L12 Pt3Sn / GGA-PBE / density of electronic states g(E) within roughly 0.2 eV on either side of the Fermi level: 0.296 states/eV per atom / average Fermi velocity: 2.996 10⁵ m/s
hcp Zn / GGA-PBE / average Fermi velocity: 14.17 10⁵ m/s / directionally averaged bare plasma frequency: 9.113 eV / bare in-plane plasma frequency ωp,ab: 8.011 eV / free-carrier plasma energy in the c direction: 10.99 eV / mean ρ0 × λ over crystal directions: 9.499 10⁻¹⁶ Ω m² / in-plane ρλ product: 11.67 10⁻¹⁶ Ω m² [experimental value: plasma energy = 10 eV, plasma energy = 10.01 eV]